Calculated properties

Ca2Sb2Zn in P2_1/c / r2SCAN+rVV10 / mean Bader charge (Ca): 1.41 e / mean Bader charge (Zn): 0.12 e / mean Bader charge (Sb): -1.47 e
Pd3Sc2 in Cmcm / r2SCAN / width of hyperbolic range: 0.00 eV / mean interband ε2 from 800 to 2500 nm: 31
CdSnAsP in R3m / r2SCAN+rVV10 / interband ε2 (0.5 eV): 3.8 / interband ε2 (0.75 eV): 2.5 / interband ε2 (1 eV): 3.4 / interband ε2 (1.25 eV): 5.2 / interband ε2 (1.5 eV): 6.0 / interband ε2 (2 eV): 7.6
AlF5Ge in Immm / r2SCAN with spin–orbit coupling / valence spin splitting: 0.00 meV / valence spin splitting coefficient α: 0.00 eV Å / conduction spin splitting: 0.00 meV / conduction spin splitting coefficient α: 0.00 eV Å
SrAg3Au in I4mm / r2SCAN / bulk modulus: 64 GPa
CH6N6O5 in P-1 / r2SCAN+rVV10 / elastic constant (C44): 6.1 GPa / elastic constant (C55): 20.8 GPa / elastic constant (C66): 8.1 GPa / elastic constant (C14): 0.3 GPa / elastic constant (C15): -14.4 GPa / elastic constant (C16): 4.8 GPa
BaInSn in Imm2 / r2SCAN / mean Bader charge (Ba): 1.23 e / mean Bader charge (In): -0.25 e / mean Bader charge (Sn): -0.97 e
Ba5LaPd4 in C2/m / r2SCAN (remark: metallic, and in good metals electrons carry most of the heat) / bulk over shear modulus: 2.07 / longitudinal sound speed: 2.54 km/s / transverse sound speed: 1.38 km/s / mean sound speed: 1.53 km/s / Debye temperature: 135 K / minimum lattice thermal conductivity: 0.26 W/(m K)